Calculated properties

Sr2Pt4ZnIn3 [P-4m2] / r2SCAN meta-GGA / ρλ along the worst axis 32.2 ×10⁻¹⁶ Ω m²
Pd8Cu2Bi [C2/m] / r2SCAN meta-GGA / ρλ along the worst axis 17.3 ×10⁻¹⁶ Ω m²
K3CdF6 [P2_1/c] / r2SCAN meta-GGA / ρλ along the worst axis 88.6 ×10⁻¹⁶ Ω m² / transport spin polarisation -100 %
Ti2TaRh3 [P4/mmm] / r2SCAN meta-GGA / ρλ along the worst axis 9.07 ×10⁻¹⁶ Ω m²
Ca3Ag8 [C2/m] / r2SCAN meta-GGA / ρλ along the worst axis 24.9 ×10⁻¹⁶ Ω m²
Ca5MnPb3 [P6_3/mcm] / r2SCAN meta-GGA / ρλ along the worst axis 68.9 ×10⁻¹⁶ Ω m²
LuAuAl [P-62m] / r2SCAN meta-GGA / ρλ along the worst axis 22.4 ×10⁻¹⁶ Ω m²
Sc2ZrZn3 [P4/mmm] / r2SCAN meta-GGA / ρλ along the worst axis 21.4 ×10⁻¹⁶ Ω m² / transport spin polarisation -21 %
tetragonal CuRh2O4 / r2SCAN meta-GGA / ρλ along the worst axis 73.6 ×10⁻¹⁶ Ω m² / transport spin polarisation -99 %
MgTi2 [I4/mmm] / r2SCAN meta-GGA / ρλ along the worst axis 64.7 ×10⁻¹⁶ Ω m²
GdPt2Ge2 [P4/nmm] / r2SCAN meta-GGA / ρλ along the worst axis 28.5 ×10⁻¹⁶ Ω m²
Mg4Pd2Pt [R-3m] / r2SCAN meta-GGA / ρλ along the worst axis 12.0 ×10⁻¹⁶ Ω m²